polar orthorhombic (Pca21) ZrO2 with Ti on 12.5% of the cation sites, (111) film at 0% biaxial strain, one quasi-random Zr28Ti4O64 cell by LDA (remark: not checked against measurements) → average low-frequency dielectric constant at constant strain 28.4, out-of-plane static relative permittivity of the film, strain-clamped 28.1, ⟨ε∞⟩ 5.78, clamped static relative permittivity along a (long axis) 24.2, b-axis static k value at fixed strain 31.0, static dielectric constant along the polar c axis at fixed strain 29.9
clean GaAs(110) surface, reaction Bi (adatom) + As (top layer) → Bi (top layer) + As (adatom) (an adatom's exchange into the top layer), 1.35 nm² cell by HSE06-D3(BJ)//r2SCAN+rVV10 (remark: not checked against measurements; a lower path may exist) → activation barrier 1.57 eV, reverse activation barrier Ea(rev) 0.73 eV
hydroxylated monoclinic HfO2(-111) surface (2.3 terminal OH/nm², 2.3 bridging OH/nm²), C atom (in C8H8O2Ru; bonded to O and Ru; one of 2 alike) of the adsorbed product of the step Ru(chd)(CO)3 → Ru(chd)(CO)2* + CO (chd = 1,3-cyclohexadiene), coverage 0.76 per nm² by r2SCAN ΔSCF on r2SCAN+rVV10 geometries (remark: not checked against measurements; the product may have lower forms) → core-level C 1s binding-energy shift (relative to C bonded to O and Ru in gaseous Ru(chd)(CO)3) -1.17 eV, initial-state part of the C 1s shift (relative to C bonded to O and Ru in gaseous Ru(chd)(CO)3) -0.24 eV, final-state (screening) part of the C 1s shift (relative to C bonded to O and Ru in gaseous Ru(chd)(CO)3) -0.93 eV
InGaZnO4 (amorphous, low density, 5.24 g/cm³), O atom (bonded to 2 In and 2 Zn; 3.32 Å from the defect) at an O vacancy (charge 0; the missing O was bonded to 2 In and 1 Zn; nearest metals In at 1.6 Å, In at 1.7 Å, Zn at 2.2 Å, Ga at 3.2 Å and Zn at 3.3 Å) by r²SCAN (remark: such values missed their lab check; a learned potential made the glass) → ¹⁷O C_Q -3.59 MHz, EFG tensor asymmetry 0.78
the gas-phase ion-pair formation e⁻ + CoFCl2 → CoCl2⁺ + F⁻ + e⁻ by CCSD(T)//ωB97X-D3(BJ) (remark: not checked against measurements) → Eth (thermochemical, 0 K) 10.16 eV
TiN (100), bare, reaction [C2H3O2]* + Ru(C6H6)(chd) → [C2H3O2]Ru(C6H6)* + chd (Ru(C6H6)(chd) = (benzene)(1,3-cyclohexadiene)ruthenium) at a full inhibitor layer of acetic acid (bound by AcOH → C2H3O2* + ½ H2; 5.6 per nm²), 1.78 nm² cell, gas at 10 Pa by transition-state theory on r2SCAN+rVV10 (remark: not checked against measurements; a higher saddle may lie on the way; from a constrained structure, not a true saddle; the constraint may raise the top; with estimated vibrations) → Arrhenius activation energy for reaction from the adsorbed state (250 °C) 4.41 eV, base-10 logarithm of the Arrhenius A factor for reaction from the adsorbed precursor state in s⁻¹ at 250 °C 13.0, log10(k/s⁻¹) from the adsorbed state at 250 °C -29.5, log10 of the reactive sticking coefficient at 250 °C -42.7
lithium silver germanide (Li2AgGe) in R-3m, no. 166, r2SCAN structure by PBEsol → ρλ along the a axis at constant λ 17.0 ×10⁻¹⁶ Ω m², ρλ along the c axis at constant λ 66.2 ×10⁻¹⁶ Ω m², ρ×λ figure of merit (constant mean free path, from the isotropic average of the conductivity tensor) 22.6 ×10⁻¹⁶ Ω m²
amorphous Al2O3 with 7.2 OH per nm², reaction [C2H3O2]* + Mo(cht)(CO)3 → [C2H3O2]Mo(cht)(CO)2* + CO (Mo(cht)(CO)3 = tricarbonyl(cycloheptatriene)molybdenum) at a full inhibitor layer of acetic acid (bound by AcOH + OH* → C2H3O2* + H2O; 5.4 per nm²), less one molecule per cell,, 1.11 nm² cell, gas at 10 Pa by transition-state theory on HSE06-D3(BJ)//r2SCAN+rVV10 (remark: not checked against measurements; from a constrained structure, not a true saddle; one patch of a glass that a learned potential made; the reference layer relaxed to a lower form; the slab has a lower form; with estimated vibrations) → log10 of the net turnover frequency in s⁻¹ at 150 °C, neglecting competing reactions -13.8, log10 of the net turnover frequency in s⁻¹ at 250 °C, neglecting competing reactions -11.6, log10 of the net turnover frequency in s⁻¹ at 350 °C, neglecting competing reactions -10.1